DFT (LDA) run on hcp MoH finished: atomic volume = 8.5 Å³ per atom
r²SCAN+D3(BJ) run on InGaP2 (Pmc21) (remark: doubtful: it includes the strain energy of another functional's geometry) finished: formation enthalpy = -0.42 eV atom⁻¹
PET-OMAD-S (machine-learned potential) run on TaNbAsP (Pmm2) finished: formation enthalpy = -0.86 eV atom⁻¹
SCAN+rVV10 run on CaPtGaAl₂ intermetallic (I4mm) finished: formation enthalpy = -0.92 eV atom⁻¹
MACE-MPA-0 (machine-learned potential) run on AuAlS2 (P42/m) finished: formation enthalpy = -0.69 eV atom⁻¹
DFT-PBEsol run on Ca₃CuSn₂ intermetallic (P4/mmm) finished: calculated bandgap = 0.00 eV
r²SCAN+rVV10 run on CoTeI (Pmmn) finished: maximum first-shell bond length around cobalt = 2.590 Å
BEEF-vdW run on Y2Pt2Au (Immm) finished: formation enthalpy = -1.06 eV atom⁻¹
OFR2 run on tantalum niobium nitride (TaNbN₂) (Pmc2₁) finished: formation enthalpy = -0.99 eV atom⁻¹
r²SCAN+D3(BJ)-ATM run on CdSiF6 (R-3) finished: static relative permittivity = 5.3
PET-OMat-S (machine-learned potential) run on cesium gold scandium hydride (Cs₂AuScH₆) (Cm) finished: lowest ω_opt(Γ) (< 0 if imaginary) = 33.63 cm-1
DFT-r2SCAN run on Al₄SiGe₃P₄ (Cm), biaxially strained by +2% in the (001) plane finished: strain energy = 9.551 meV/atom, mean in-plane stress (negative in compression) = 3.514 GPa